compound  space group  functional  m_L(Y) with spins along the c direction [Bohr magnetons]  Y orbital magnetic moment (spin quantization axis along a) [Bohr magnetons]
Y2Fe5B4  Fmmm  r2SCAN + spin-orbit coupling  0.000  -0.002